PbAt₂, ultrathin sheet, 2L, θ = 180°, At atop At | HSE12 | ionization potential: 6.4 eV
Po2Bi2S, sheet, two layers, turned 180°, Po over Po | HSE06+D3 | ionization potential: 5.1 eV
ordered In₀.₅Ga₀.₅Se, ultrathin sheet, 2L, θ = 180°, Se atop Se | DFT-LDA (remark: doubtful) | ionization potential: 5.7 eV
HfSSe, ultrathin sheet, bilayer, 180° twist, Se on top of S | PBE0@PBE (remark: doubtful) | ionization potential: 6.6 eV